crystal, case, functional, remark, quadrupole coupling C_Q of ¹⁷O [MHz]
low-density amorphous InGaZnO4 (5.53 g/cm³), "O atom (bonded to 2 In and 1 Ga; 3.32 Å from the defect) at an O vacancy holding one H (charge -1; as H on metal; the missing O was bonded to 2 In and 1 Ga; nearest metals Ga at 2.0 Å, In at 2.6 Å, In at 2.9 Å, Ga at 2.9 Å and Zn at 3.3 Å)", LAK on r²SCAN geometries, "such values missed their lab check; a learned potential made the glass; metals trap two of the electrons, and in HSE06 such forms are almost never as stable as charge +1", 4.92